DFT results

| Formula | Symmetry | System | Method | Static dielectric constant ε_s (AMSET input) | Effective polar optical phonon energy [meV] |
|---|---|---|---|---|---|
| triclinic LaIr4Sn2GeSb9 | No. 1 | temperature: 300, bands: hse06, carriers: electrons, doping: 19 | phonons at Γ and the response to a field (r2SCAN+rVV10) | 49.0 | 11 |
| InS | Pbca | temperature: 600, bands: hse06, carriers: holes, doping: 19 | phonons at Γ and the response to a field (r2SCAN) | 12.8 | 31 |
| tetragonal AgCuZn2Au2Si2Te8 | No. 81 | temperature: 600, bands: hse06, carriers: holes, doping: 19 | phonons at Γ and the response to a field (r2SCAN) | 14.7 | 14 |
| orthorhombic MgSb | No. 61 | temperature: 300, bands: hse06, carriers: electrons, doping: 19 | phonons at Γ and the response to a field (r2SCAN+rVV10) | 18.4 | 20 |
| orthorhombic Cu2SiTe3 | No. 58 | temperature: 900, bands: hse06, carriers: holes, doping: 19 | phonons at Γ and the response to a field (r2SCAN) | 13.2 | 26 |
| rhombohedral Ag3Au3Ta2Te8 | No. 160 | temperature: 300, bands: hse06, carriers: holes, doping: 19 | phonons at Γ and the response to a field (r2SCAN+rVV10) | 8.7 | 11 |
| alpha-SnS | No. 62 | temperature: 600, bands: hse06, carriers: holes, doping: 19 | phonons at Γ and the response to a field (r2SCAN+rVV10) | 27.6 | 32 |
| rhombohedral Bi2Te3 | - | temperature: 600, bands: hse06, carriers: holes, doping: 19 | phonons at Γ and the response to a field (r2SCAN+rVV10) | 73.5 | 16 |
| monoclinic Ba2YAg5S6 | No. 12 | - | phonons at Γ and the response to a field (r2SCAN) | 14.4 | 28 |
| Ca7Ge2Bi2 | R-3m | temperature: 900, bands: hse06, carriers: holes, doping: 19 | phonons at Γ and the response to a field (r2SCAN) | 15.2 | 23 |
| tetragonal Sr3BN3 | No. 123 | temperature: 900, bands: hse06, carriers: electrons, doping: 19 | phonons at Γ and the response to a field (r2SCAN) | 19.4 | 48 |
| tetragonal NaSrHgBi | No. 129 | - | phonons at Γ and the response to a field (r2SCAN+rVV10) | 35.5 | 12 |